Simulation summary

According to r2SCAN+rVV10, a rearranged bare (0001)-oriented beta-Si3N4 surface that has adsorbed 0.7 × 10¹⁴ HF molecules/cm² (cell area 1.50 nm²) (remark: from a provisional projection) has an average Si-N back-bond ICOHP before surface modification (bonds that stay intact, surface Si that receives 1 added F) of -9.23 eV and a mean ICOHP of the intact Si–N back bonds after modification, for surface Si bonded to 1 added F of -7.93 eV.
According to r2SCAN+rVV10, H-adsorbed cubic TaN(100) (θ = 15.6 H/nm², initially adsorbate-free surface) (cell area 0.77 nm²) (remark: a rebuilt layer, which a real surface needn't reach; from a provisional projection; r2SCAN+rVV10's magnetism here may be an artefact; the slab may be too thin; the starting surface has a lower form) has an average Ta-N back-bond ICOHP before surface modification (bonds that stay intact, surface Ta that receives 3 added H) of -3.91 eV and a mean ICOHP of the intact Ta–N back bonds after modification, for surface Ta bonded to 3 added H of -2.83 eV.